Calculated properties

| Compound | Case | Theory | Remark | C_Q(⁶⁷Zn) [MHz] |
|---|---|---|---|---|
| amorphous InGaZnO4 | Zn atom (bonded to 4 O; 2.98 Å from the defect) at an O vacancy holding one H (charge +1; as H on metal; the missing O was bonded to 1 In, 1 Ga and 1 Zn; nearest metals Ga at 1.7 Å, Zn at 2.1 Å, In at 2.3 Å, Zn at 2.8 Å and Zn at 3.0 Å) | HSE06 on r²SCAN geometries | such values missed their lab check; a learned potential made the glass | 33.6 |